Calculated properties

| Compound | System | Method | Remark | Ga 1s BE shift (initial state only) vs. mean Ga BE of the defect-free film [eV] | Initial-state gallium 1s core-electron binding energy minus that of the same atom without the defect [eV] |
|---|---|---|---|---|---|
| low-density a-InGaZnO4 (ρ = 4.75 g/cm³) | Ga atom (bonded to 4 O; 3.38 Å from the defect) at interstitial H (charge -1; as a hydroxyl; nearest metals Zn at 2.5 Å, In at 2.9 Å, Ga at 3.3 Å, Ga at 3.4 Å and Zn at 3.6 Å) | r2SCAN meta-GGA | not checked against measurements; a learned potential made the glass; it may ionize in a larger cell; metals trap two of the electrons, and in HSE06 such forms are almost never as stable as charge +1; without the cell's charged background, about 0.2 eV higher per unit of positive charge; with the core hole its sign may differ | -0.05 | -0.05 |